DFT results

crystal	symmetry	case	method	remark	result
CuAu-I ordered InGaAs2	P-4m2	interstitial Ga	r²SCAN+rVV10 with HSE06 band edges	further charges may be stable	N_unpaired (q = +2) 1; N_unpaired (q = +1) 0.00
O3-NaRhO2	R-3m	interstitial O	r²SCAN with HSE06 band edges	further charges may be stable	acceptor level (0/-) above Ev 3.00 eV; acceptor level (0/-) below Ec 0.22 eV
Sc0.2In1.8Ge2O7	C2/m, monoclinic	configurationally random alloy	HSE06 hybrid DFT	-	bandgap calculated with spin–orbit coupling (SOC) 4.02 eV; calculated bowing constant of the band gap 1.08 eV
monoclinic CuAuBr4	C2/c, monoclinic	-	r²SCAN+rVV10	-	calculated minimum vertical band gap in the presence of SOC 0.22 eV
rhombohedral SrGa2Sb2O7 (01-12) surface	R32, rhombohedral	outermost layer half a layer of O, subsurface Sb	r2SCAN meta-GGA	-	calculated surface gap 3.14 eV
CuZn2IrO6	P21/c	(001) surface, ending in Zn over O, from the bulk band edges	HSE06 hybrid DFT	-	VBM depth below vacuum 6.00 eV
KH	Fm-3m	interstitial Cu, in the growth that favours it most	r²SCAN with HSE06 band edges	-	E_f(q = +3, EF = E_VBM) -2.41 eV; E_f(q = +2, EF = E_VBM) -2.07 eV; E_f(q = +1, EF = E_VBM) -1.51 eV; E_f(q = 0, EF = E_VBM) 2.72 eV; E_f(q = -1, EF = E_VBM) 6.14 eV
orthorhombic Zn2GaO2N	Cmc21, orthorhombic	silicon dopant on a gallium site	DD-RSH-CAM	-	donor level (+/0) above Ev 3.50 eV; donor level (+/0) below Ec 0.03 eV
InP	-	complex formed by a beryllium dopant on an indium site and a selenium dopant on a phosphorus site	r2SCAN meta-GGA	-	binding energy of the complex (> 0 is attractive) for Be_In[-] + Se_P[+] ⇌ (Be_In–Se_P)[0] 0.42 eV
Te	R-3	interstitial Cu	r²SCAN+rVV10 with HSE06 band edges	further charges may be stable	zero-phonon transition energy for electron capture by the q = 0 defect 0.46 eV; dFC (electron capture, initial charge state 0) 0.17 eV; average phonon energy for electron capture in charge state 0 12 meV; lower bound on the Huang–Rhys factor S for electron capture in charge state 0 14.4; classical electron capture barrier for charge state 0 0.13 eV; emission peak energy for radiative electron capture in charge state 0 0.29 eV
trigonal YAlTeO6	P-31c, trigonal	magnesium dopant on an yttrium site, growth conditions giving the lowest defect formation energy	r²SCAN with HSE06 band edges	further charges may be stable	E_f(q = +1, EF = E_VBM) 2.67 eV; E_f(q = 0, EF = E_VBM) 2.34 eV; E_f(q = -1, EF = E_VBM) 3.84 eV
PtTe2	P-3m1	-	r²SCAN+rVV10	-	minimum platinum–tellurium bond distance d_min 2.70 angstrom
Nb2MoRh	P4/mmm	(001) surface, ending in Nb over Mo	r2SCAN meta-GGA	-	work function Φ 3.79 eV
garnet Y3Al5O12	Ia-3d, cubic	migration of the vanadium interstitial, +4 charge state, unpaired electrons: 1	r2SCAN meta-GGA	In r2SCAN a form with the displaced host atom further from the guest, or the host further rearranged, lies up to 0.2 eV below the lowest compact form	3D migration barrier 1.05 eV
tetragonal Fe3Co4Al	P4/mmm, tetragonal	Al/Fe site exchange, charge: 0	r2SCAN meta-GGA	-	formation energy of a close antisite pair -0.06 eV
rhombohedral RbDyS2	R-3m, rhombohedral	phosphorus dopant on a sulfur site, growth conditions giving the lowest defect formation energy	r²SCAN+rVV10 with HSE06 band edges	-	E_f(q = +3, EF = E_VBM) -0.11 eV; E_f(q = +2, EF = E_VBM) 0.30 eV; E_f(q = +1, EF = E_VBM) 0.92 eV; E_f(q = 0, EF = E_VBM) 1.66 eV; E_f(q = -1, EF = E_VBM) 2.96 eV
hP12-WB2 (10-12) surface	-	outermost layer W, subsurface B	r2SCAN meta-GGA	-	average surface stress (fxx + fyy)/2 (positive in tension) 2.9 N/m
orthorhombic Rb2AgCl3 (101) surface	Pnma, orthorhombic	outermost layer Rb, subsurface Cl, Cl and Cl, from the bulk band edges	HSE06 hybrid DFT	-	VBM depth below vacuum 5.56 eV
monoclinic YScTe3 (001) surface	P21/m, monoclinic	outermost layer Te, subsurface Y, from the bulk band edges	r²SCAN+rVV10	-	VBM depth below vacuum 6.47 eV
tetragonal Y3Au2In (001) surface	P4/mmm, tetragonal	outermost layer In, subsurface Y	r2SCAN meta-GGA	-	work function Φ 4.00 eV
tetragonal YAgSe2 (100) surface	P-421m, tetragonal	outermost layer Se, subsurface YAg, from the bulk band edges	r2SCAN meta-GGA	-	EA 4.63 eV
MgCuAs	P4/nmm	Cu on Mg's site	HSE06 hybrid DFT	-	acceptor level (0/-) above Ev 0.00 eV; acceptor level (0/-) below Ec 0.23 eV
hexagonal BN	-	cadmium dopant on a boron site	DD-RSH-CAM	-	acceptor level (0/-) above Ev 3.14 eV; acceptor level (0/-) below Ec 3.59 eV
InAl2As3	Cc	In vacancy	HSE06 hybrid DFT	further charges may be stable	transition level (+/-) above Ev 0.92 eV; transition level (+/-) below Ec 1.12 eV; double acceptor level (-/2-) above Ev 0.92 eV; double acceptor level (-/2-) below Ec 1.12 eV; triple acceptor level (2-/3-) above Ev 1.26 eV; triple acceptor level (2-/3-) below Ec 0.78 eV